Calculated properties

With MEAM (force field), we obtain for AlN (+1.6% uniaxial strain along [0001], other dimensions held) a strain energy per atom of 2.937 meV atom⁻¹ and a σ_uniaxial (tensile > 0) of 5.606 GPa. Calculations on ScInAl2O6 (P-3m1) (+2% uniaxial strain along [11-20]) with DFT-HSE06 yield a calculated energy gap of 4.5 eV. Calculations on AlW4C3 (P63/mmc, hexagonal) with DFT (LDA) yield a DOS within ~0.4 eV of EF of 0.566 states/eV per atom. Calculations on Li6CSe (P-6m2) (at 3 GPa) with DFT-PBEsol yield a density ρ of 2.273 g/cm3, a shortest center-to-vertex distance in the Li coordination polyhedron of 2.038 Å and a volume change of -6.782 %. Calculations on CoMoSi2 (P4/mmm) with PET-OMat-S (machine-learned potential) yield a volume of 13 A^3/atom. With DFT-PBEsol, we obtain for WO3 (P4/nmm) (-1.5% biaxial strain in the (100) plane) a cell parameter along the c axis of 3.855 Å, a density ρ of 7.021 g/cm3, an average nearest-neighbor distance of 1.837 Å, a shortest center-to-vertex distance in the O coordination polyhedron of 1.778 Å, a longest O bond length in the first coordination shell of 1.897 Å and a lattice strain perpendicular to the (100) planes of 1.368 %. When unstrained WO3 (P21/c) is measured, the density is 7.16 g/cm³ (crystalline, approximate). When unstrained WO3 (α (tetragonal), P4/nmm) is measured, a = 5.25, c = 3.915 Å (phase stable 720 to 900 C). With PET-OMat-S (machine-learned potential), we obtain for Sn3Ni3Sb (Cm, monoclinic) a bulk elastic modulus of 100 GPa. Calculations on Mn3SrO7 (Pmmn, orthorhombic) with PBE+U yield a volume of 14 A^3/atom.